{"compound": "CaCsFeH₆Rb", "space_group": "P3m1, No. 156", "method": "r²SCAN", "elastic modulus C33 [GPa]": 79.21, "elastic modulus C44 [GPa]": 6.08, "polycrystalline Poisson's ratio ν (Hill average)": 0.238, "longitudinal sound speed in the polycrystalline material [km/s]": 3.270, "transverse elastic wave velocity in the polycrystal [km/s]": 1.918, "Debye temperature from elastic wave velocities [K]": 239.2}
{"compound": "NiAs-type MgSe", "space_group": "P63/mmc", "method": "optB88-vdW", "elastic modulus C33 [GPa]": 145.6, "elastic modulus C44 [GPa]": 29.33, "polycrystalline Poisson's ratio ν (Hill average)": 0.267, "longitudinal sound speed in the polycrystalline material [km/s]": 5.220, "transverse elastic wave velocity in the polycrystal [km/s]": 2.943, "Debye temperature from elastic wave velocities [K]": 351.7}
{"compound": "Fr₂H₄Ni", "space_group": "I4/mmm, No. 139", "system": "in the Fr₂PtH₄ lattice", "method": "HSE", "elastic modulus C33 [GPa]": 22.47, "elastic modulus C44 [GPa]": 3.79, "polycrystalline Poisson's ratio ν (Hill average)": 0.290, "longitudinal sound speed in the polycrystalline material [km/s]": 1.823, "transverse elastic wave velocity in the polycrystal [km/s]": 0.991, "Debye temperature from elastic wave velocities [K]": 111.1}
{"compound": "AlCd₃Pt₄", "space_group": "I4/mmm, No. 139", "method": "GGA-PBEsol", "elastic modulus C33 [GPa]": 242.8, "elastic modulus C44 [GPa]": 72.44, "transverse elastic wave velocity in the polycrystal [km/s]": 2.057, "Debye temperature from elastic wave velocities [K]": 272.7}